First-principles data

With LDA, we obtain for Fe<sub>5</sub>Rh<sub>3</sub> (space group Im-3m) an aggregate compressional wave velocity V<sub>P</sub> of 5.930 km/s, a shear sound speed (polycrystalline) of 3.068 km/s and a Debye temperature (elastic) of 444.1 K.